Simulation summary

rev-vdW-DF2 gives rock-salt GeS (space group Fm-3m) a ΔHf of -0.4 eV/atom. In experiments on GeS (Pnma), the formation enthalpy is -17 kcal/mol (298 K).
TM predicts that potassium manganate(V) (K3MnO4) (space group I-42m, No. 121) (remark: doubtful: it includes the strain energy of another functional's geometry) has a ΔHf of -1.7 eV/atom.
MACE-MPA-0 (machine-learned potential) gives In2AsSb (space group Aem2, No. 39) a ΔHf of -0.2 eV/atom.
DFT-r2SCAN gives Ni3CaSiGe3O12 (space group R-3, No. 148) a ΔHf of -1.9 eV/atom.
MS2 gives InMnGaCl6 (space group P312) a ΔHf of -1.1 eV/atom.
AM05 predicts that La5As4P (space group I4/mmm) (remark: doubtful: it includes the strain energy of another functional's geometry) has a ΔHf of -1.5 eV/atom.
DFT-r2SCAN gives Pb3BeS4 (space group P-43m, No. 215) a ΔHf of -0.5 eV/atom.
MACE-MPA-0+D3(BJ) (machine-learned potential) gives Ag2LiCl3 (space group Cmcm, No. 63) a ΔHf of -1.0 eV/atom.